First-principles data

Task: estimate the PBE0-D3(BJ) on r2SCAN+rVV10 geometries result for the reaction Si-Si + HCl → Si-Cl + H-Si of one molecule with one Si-Si bond in a-Si:H with 10 at.% H (H<sub>12</sub>Si<sub>108</sub> model) (at one 2.43 Å bond picked for a low product, with the attacked Si bonded to 4 Si, and the leaving Si to 4 Si at angles of 62°, 91° and 119° to the bond) (remark: the same calculation in r2SCAN+rVV10 missed its lab check on reaction energies; a learned potential made the glass; some cells of the glass have a lower form; the molecule falls apart with no barrier).
Answer: reaction energy (from the free gas and the empty glass, negative if favourable) -1.94 eV